[PBEsol+DMFT] NbNi8Pt3 (P3m1, #156), V_Ni[0] (site 1 of 4), 36-atom cell: maximum long-time d-shell magnetic moment in the paramagnetic phase = 0.423 μB, maximum short-time (τ = 0) d-shell moment = 1.746 μB
[PBEsol+DMFT] AsMn7P3 (P-6m2, #187): maximum long-time d-shell magnetic moment in the paramagnetic phase = 3.723 μB, maximum short-time (τ = 0) d-shell moment = 3.850 μB
[PBEsol+DMFT] Nb4O5 (P42/nmc, #137): maximum long-time d-shell magnetic moment in the paramagnetic phase = 0.090 μB, maximum short-time (τ = 0) d-shell moment = 1.576 μB, mass enhancement factor = 1.144
[PBEsol+DMFT] Mn2NbZr (110) surface (Fm-3m, #225), 8.7 Å film: maximum long-time d-shell magnetic moment in the paramagnetic phase = 2.560 μB, maximum short-time (τ = 0) d-shell moment = 3.039 μB
[PBEsol+DMFT] Ni3Cu (R-3m), (11-20) surface, 4.9 Å film: maximum long-time d-shell magnetic moment in the paramagnetic phase = 0.723 μB, maximum short-time (τ = 0) d-shell moment = 1.034 μB, mass enhancement factor = 3.337
[PBEsol+DMFT] CoO4P (Pnma, #62) (remark: not the ground state): maximum long-time d-shell magnetic moment in the paramagnetic phase = 3.733 μB, maximum short-time (τ = 0) d-shell moment = 3.763 μB
[PBEsol+DMFT] MnFeSi4 (P4/mmm), Ge substituting for Si (next to 4 Mn and 1 Si), 1 in 36: maximum long-time d-shell magnetic moment in the paramagnetic phase = 0.606 μB, maximum short-time (τ = 0) d-shell moment = 1.868 μB
[PBEsol+DMFT] Ti3Ni4 (R-3), Zr substituting for Ni (8-fold site), 6.25% Zr: maximum long-time d-shell magnetic moment in the paramagnetic phase = 0.146 μB, maximum short-time (τ = 0) d-shell moment = 1.643 μB
[PBEsol+DMFT] NbSiTa (110) surface (Fmmm, #69), 4.4 Å film: maximum long-time d-shell magnetic moment in the paramagnetic phase = 0.098 μB, maximum short-time (τ = 0) d-shell moment = 1.718 μB, mass enhancement factor = 1.044
[PBEsol+DMFT] CoCuNiS4 (Imma, #74): maximum long-time d-shell magnetic moment in the paramagnetic phase = 0.092 μB, maximum short-time (τ = 0) d-shell moment = 1.295 μB
[PBEsol+DMFT] Cu (Fm-3m, #225), Rh_Cu, 1 in 27: maximum long-time d-shell magnetic moment in the paramagnetic phase = 0.052 μB, maximum short-time (τ = 0) d-shell moment = 1.072 μB
[PBEsol+DMFT] NbCo5 (F-43m), Zr substituting for Nb, 1 in 4: maximum long-time d-shell magnetic moment in the paramagnetic phase = 1.424 μB, maximum short-time (τ = 0) d-shell moment = 1.798 μB
[PBEsol+DMFT] MnRuSe2 (P-4m2), sheet, 1 layer: maximum long-time d-shell magnetic moment in the paramagnetic phase = 2.773 μB, maximum short-time (τ = 0) d-shell moment = 3.206 μB
[PBEsol+DMFT] Ga3Ni2Ru (P4/mmm, #123): maximum long-time d-shell magnetic moment in the paramagnetic phase = 0.058 μB, maximum short-time (τ = 0) d-shell moment = 1.425 μB, mass enhancement factor = 1.182
[PBEsol+DMFT] 1T-NbTe2 (P-3m1, #164): maximum long-time d-shell magnetic moment in the paramagnetic phase = 0.182 μB, maximum short-time (τ = 0) d-shell moment = 1.772 μB, mass enhancement factor = 1.144
[PBEsol+DMFT] B2MnW2 (P4/mbm, #127), Re_Mn, 1 in 6 (remark: not the ground state): maximum long-time d-shell magnetic moment in the paramagnetic phase = 1.931 μB, maximum short-time (τ = 0) d-shell moment = 2.536 μB
[PBEsol+DMFT] BCoCr (110) surface (Fmmm, #69), 5.3 Å film: maximum long-time d-shell magnetic moment in the paramagnetic phase = 3.189 μB, maximum short-time (τ = 0) d-shell moment = 3.541 μB
[PBEsol+DMFT] C5Ti8 (R-3m, #166), Br_C (site 2 of 3), 1 in 10: maximum long-time d-shell magnetic moment in the paramagnetic phase = 0.118 μB, maximum short-time (τ = 0) d-shell moment = 1.591 μB
[PBEsol+DMFT] Ni4Zn, thin film exposing the (110) face, about 12 Å thick ({210} on the underlying cubic axes): maximum long-time d-shell magnetic moment in the paramagnetic phase = 0.543 μB, maximum short-time (τ = 0) d-shell moment = 1.004 μB, mass enhancement factor = 2.302
[PBEsol+DMFT] BaFe4Se8Sr (P4/m, #83) (remark: not the ground state): maximum long-time d-shell magnetic moment in the paramagnetic phase = 2.314 μB, maximum short-time (τ = 0) d-shell moment = 2.666 μB
[PBEsol+DMFT] Co4N (Pm-3m): maximum long-time d-shell magnetic moment in the paramagnetic phase = 1.688 μB, maximum short-time (τ = 0) d-shell moment = 1.901 μB
[PBEsol+DMFT] FeCo5 (Cmmm): maximum long-time d-shell magnetic moment in the paramagnetic phase = 2.025 μB, maximum short-time (τ = 0) d-shell moment = 2.495 μB
[PBEsol+DMFT] As2BaIrMn (I-4m2, #119) (remark: not the ground state): maximum long-time d-shell magnetic moment in the paramagnetic phase = 2.797 μB, maximum short-time (τ = 0) d-shell moment = 3.164 μB
[PBEsol+DMFT] CoTi (Pm-3m, #221), Li_Co, 1 in 16: maximum long-time d-shell magnetic moment in the paramagnetic phase = 0.458 μB, maximum short-time (τ = 0) d-shell moment = 1.635 μB
[PBEsol+DMFT] Cu2MnNi (100) surface (I4/mmm, #139), 3.5 Å film: maximum long-time d-shell magnetic moment in the paramagnetic phase = 3.903 μB, maximum short-time (τ = 0) d-shell moment = 3.979 μB
[PBEsol+DMFT] Fe2Nb2O7 (C2/m, #12): maximum long-time d-shell magnetic moment in the paramagnetic phase = 3.836 μB, maximum short-time (τ = 0) d-shell moment = 3.861 μB
[PBEsol+DMFT] BCr2Pt6, thin film exposing the (111) face, about 14 Å thick (on the ordered crystal's own axes): maximum long-time d-shell magnetic moment in the paramagnetic phase = 4.322 μB, maximum short-time (τ = 0) d-shell moment = 4.413 μB
[PBEsol+DMFT] TiCrAl6 (P4/mmm), neutral Cr-on-Al antisite (next to 8 Al, 2 Cr and 2 Ti), 32-atom cell: maximum long-time d-shell magnetic moment in the paramagnetic phase = 2.492 μB, maximum short-time (τ = 0) d-shell moment = 3.038 μB
[PBEsol+DMFT] AgCr4S8Zn (I-4m2, #119), Ag_Cr[0], 28-atom cell: maximum long-time d-shell magnetic moment in the paramagnetic phase = 3.043 μB, maximum short-time (τ = 0) d-shell moment = 3.277 μB
[PBEsol+DMFT] Au2Ni, thin film exposing the (001) face, about 13 Å thick, with Ag for the outermost Au: maximum long-time d-shell magnetic moment in the paramagnetic phase = 0.432 μB, maximum short-time (τ = 0) d-shell moment = 1.014 μB, mass enhancement factor = 2.471
[PBEsol+DMFT] Fe3Ge2Zr (P63/mmc, #194): maximum long-time d-shell magnetic moment in the paramagnetic phase = 2.450 μB, maximum short-time (τ = 0) d-shell moment = 2.685 μB
[PBEsol+DMFT] MnP4 (Cc), Fe substituting for Mn (site 2 of 2), 1 in 8: maximum long-time d-shell magnetic moment in the paramagnetic phase = 0.734 μB, maximum short-time (τ = 0) d-shell moment = 1.771 μB